Calculated properties

Crystal & Symmetry & Case & Theory & Remark & Result \\
\hline
hydroxylated m-HfO2(-111) slab with 2.3 singly coordinated and 2.3 bridge-bonded OH groups per nm² of surface & - & C atom (in C3H9HfO3; bonded to 3 H and O; one of 3 alike) of the adsorbed product of the step O-H* + Hf(OMe)4 → O-Hf(OMe)3* + MeOH, at a coverage of 0.76/nm² & PBEsol ΔSCF on r²SCAN+rVV10 geometries & not checked against measurements; the product may have lower forms & C 1s core-electron binding energy shift (ΔCEBE) from C bonded to 3 H and O in an isolated Hf(OMe)4 molecule -0.02 eV \\
dried a-SiO2 with strained, exposed Si atoms and 1.4 free OH groups per nm² & - & C atom (in C4H12NSi; bonded to 2 H, N and C; one of 2 alike) of reacted SiH2(NEt2)2 (split into C4H12NSi (on O) and C4H10N (on Si)), at a coverage of 0.69/nm² & r²SCAN ΔSCF on r²SCAN+rVV10 geometries & not checked against measurements; one small patch, and a learned potential made the glass; the surface is metastable, as it has a lower form; other products may be lower & core-level C 1s binding-energy shift (relative to C bonded to 2 H, N and C in gaseous SiH2(NEt2)2) 0.25 eV; initial-state part of the C 1s shift (relative to C bonded to 2 H, N and C in gaseous SiH2(NEt2)2) 0.91 eV; final-state (screening) part of the C 1s shift (relative to C bonded to 2 H, N and C in gaseous SiH2(NEt2)2) -0.66 eV \\
Mo(110), with half a layer of O in threefold hollows (2×1) & - & C atom (in CH3; bonded to 3 H, and to 3 Mo of the surface) of reacted AlMe2Cl (split into CH3AlCl (on Mo and O) and CH3 (on Mo)), coverage 0.89 per nm² & r²SCAN ΔSCF on r²SCAN+rVV10 geometries & not checked against measurements; other products may be lower & C 1s XPS chemical shift vs. gas-phase Al(CH3)2Cl (its C bonded to 3 H and Al), corrected by adding the work function of the surface without the adsorbate -1.08 eV; initial-state part of the C 1s shift (relative to C bonded to 3 H and Al in gaseous AlMe2Cl, after adding the adsorbate-free surface's work function) 1.95 eV; final-state (screening) part of the C 1s shift (relative to C bonded to 3 H and Al in gaseous AlMe2Cl, after adding the adsorbate-free surface's work function) -3.03 eV \\
pristine p(2×2)-reconstructed Si(100) with buckled dimers & - & C atom (bonded to 2 H and O, and to Si of the surface) of intact adsorbed HCHO, at a coverage of 0.85/nm² & HSE06 ΔSCF on r²SCAN+rVV10 geometries & not checked against measurements & C 1s core-electron binding energy shift (ΔCEBE) relative to C attached to 2 H and O in an isolated HCHO molecule -4.50 eV \\
α-Al2O3 (0001) (hydroxylated, bridging OH: 15.3 nm⁻²) & - & C atom (bonded to 3 H and In; one of 3 alike) of intact adsorbed InMe3, at a coverage of 0.73/nm² & r²SCAN ΔSCF on r²SCAN+rVV10 geometries & not checked against measurements & ΔBE(C 1s) vs. C bonded to 3 H and In in InMe3(g) -1.42 eV; initial-state part of the C 1s shift (relative to C bonded to 3 H and In in gaseous InMe3) -0.55 eV; final-state (screening) part of the C 1s shift (relative to C bonded to 3 H and In in gaseous InMe3) -0.87 eV \\
bare, unpassivated amorphous InGaZnO4 & - & C atom (bonded to 3 H and N; C-N 1.44 Å; one of 7 alike) of intact adsorbed Sn(NMe2)4, at a coverage of 0.86/nm² & PBEsol ΔSCF on r²SCAN+rVV10 geometries & not checked against measurements; one small patch, and a learned potential made the glass & ΔBE(C 1s) relative to C bound to 3 H and N in TDMASn vapor 0.47 eV \\
(2×2)-O/Ru(0001) (0.25 ML, hcp hollow) & - & C atom (bonded to N and 3 C) of intact adsorbed tBuNH2, at a coverage of 0.99/nm² & PBEsol ΔSCF on r²SCAN+rVV10 geometries & not checked against measurements; the hole is probably overscreened in this small cell & core-level C 1s binding-energy shift (relative to C bonded to N and 3 C in gaseous tBuNH2, after adding the adsorbate-free surface's work function) -0.23 eV \\
4H-SiC & P6_3mc & fluorine replacing carbon paired with a vacancy on the carbon sublattice, 4H polytype, charge +1, on the C site with 4 Si at 1.89 Å and the C site with 4 Si at 1.88 to 1.90 Å, atom: C with 4 Si at 1.89 to 1.96 Å, 2.9 Å from the defect & PBEsol ΔSCF on r²SCAN geometries & such values missed their lab check & carbon 1s core-electron binding energy minus its value at the same site in the defect-free lattice 0.55 eV; C 1s BE shift referenced to the mean over C sites in the pristine host 0.58 eV \\
pristine TiN (100) facet & - & C atom (in C8H10O2Ru; bonded to 2 H, C and Ru; one of 2 alike) of the adsorbed product of the step Ru(dmbd)(CO)3 → Ru(dmbd)(CO)2* + CO* (dmbd = 2,3-dimethylbutadiene), at a coverage of 0.86/nm² & PBEsol ΔSCF on r²SCAN+rVV10 geometries & not checked against measurements; the product may have lower forms; the hole is probably overscreened in this small cell; a charge-transfer final state, so the main line may lie higher & core-level C 1s binding-energy shift (relative to C bonded to 2 H, C and Ru in gaseous Ru(dmbd)(CO)3, after adding the adsorbate-free surface's work function) -3.05 eV \\
β-Si3N4(0001) slab terminated by 6.0 NH2 and 6.0 NH per square nanometer of surface & - & C atom (in C8H11O2Si; bonded to 3 H and O; one of 2 alike) of the adsorbed product of the step N-H* + SiPh(OMe)3 → N-SiPh(OMe)2* + MeOH, at a coverage of 0.67/nm² & PBEsol ΔSCF on r²SCAN+rVV10 geometries & not checked against measurements; the product may have lower forms & core-level C 1s binding-energy shift (relative to C bonded to 3 H and O in gaseous SiPh(OMe)3) -1.54 eV \\
bare Rh(111) surface & - & C atom (in C4H12N2Si; bonded to 3 H and N; one of 4 alike) of reacted SiH2(NMe2)2 (split into C4H12N2Si (on Rh) and 2 × H (on Rh)), at a coverage of 1.01/nm² & RPBE ΔSCF on r²SCAN+rVV10 geometries & not checked against measurements; other products may be lower; the hole is probably overscreened in this small cell; a charge-transfer final state, so the main line may lie higher & core-level C 1s binding-energy shift (relative to C bonded to 3 H and N in gaseous SiH2(NMe2)2, after adding the adsorbate-free surface's work function) -0.06 eV \\
hydroxylated (111) surface of bixbyite-type Y2O3 with a bridging OH coverage of 3.1 nm⁻² & - & C atom (in C3H9Si; bonded to 3 H and Si; one of 3 alike) of the adsorbed product of the step O-H* + SiMe3(NMe2) → O-SiMe3* + HNMe2, at a coverage of 0.52/nm² & HSE06 ΔSCF on r²SCAN+rVV10 geometries & not checked against measurements; the product may have lower forms & ΔBE(C 1s) vs. C bonded to 3 H and 1 Si in Me3SiNMe2(g) -0.90 eV \\